Calculated properties

Formula; Symmetry; System; Method; Specific surface energy [J m⁻²]
ThFe2CSi(100) slab; Cmcm; 3.9 Å thick film; DFT (PBEsol); 2.34